Calculated properties

GaBP₂ (P3m1), +2% biaxial strain in the (0001) plane, other dimensions held by DFT-PBEsol -> calculated direct gap Eg,dir 0.830 eV
wurtzite AlN, -2% biaxial strain in the (0001) plane by HSE06@PBE -> calculated direct gap Eg,dir 5.938 eV; vs expt.: unstrained AlN (P63mc): band gap = 6.28 eV
diamond cubic Si (Fd3̄m) by vdW-DF-cx -> calculated direct gap Eg,dir 2.532 eV; vs expt.: smallest direct gap = 3.4 eV (300 K)
wurtzite ZnS (P6₃mc), -2% biaxial strain in the (11-20) plane by rev-vdW-DF2 -> calculated direct gap Eg,dir 2.266 eV; vs expt.: unstrained ZnS (2H, P63mc): band gap = 3.91 eV (2 K, gap at Gamma)